Zn3Cd3S2SeTe3 in Cm | DFT-PBEsol | orientationally averaged effective hole mass (harmonic average) 0.181 m_0 | ΔE_mix vs. Cm Cd₆S₂SeTe₃ and Cm Zn₆S₂SeTe₃ 2.397 meV per atom
Fe₂Sb₂SeS in P-1 | DFT-r2SCAN (remark: doubtful) | orientationally averaged effective hole mass (harmonic average) 1.527 m_0